First-principles data

slab model of the antipolar orthorhombic Pbca ZrO₂ (001) surface (free-standing, 6 cation layers), hkl in the 10.1 × 5.3 × 5.1 Å cell setting, 2 H₂O/53 Å² adsorbed on each face by one-shot HSE06 on r2SCAN+rVV10 orbitals and geometries (remark: the same calculation in r2SCAN+rVV10 missed its lab check; the bare film is only metastable) → binding energy per adsorbed H₂O relative to the pristine film (negative for favorable binding) -2.056 eV
a free-standing (001) film of 4 cation layers cut from polar orthorhombic (Pca21) Hf0.5Zr0.5O2, polar axis c, Hf and Zr in alternate planes, with 2 H2O taken up on each face per 26 Å² cell by LDA on r2SCAN+rVV10 geometries (remark: the same calculation in r2SCAN+rVV10 missed its lab check; includes the effect of the field from its faces' net charge; it may have no barrier to the lower form; rough, as the bare film leaves this phase; only metastable) → binding energy per adsorbed H₂O relative to the pristine film (negative for favorable binding) -1.758 eV
a free-standing (011) film of 4 cation layers cut from polar orthorhombic (Pca21) HfO2, polar axis c, with 3 H2O taken up on each face and 1 × (H⁺ taken off on the positive face and H⁺ added on the negative face) per 37 Å² cell by one-shot HSE06 on r2SCAN+rVV10 orbitals and geometries (remark: not checked against measurements; the bare film is only metastable) → energy change per cell on H₂O uptake, relative to the bare film (negative if favourable) -8.354 eV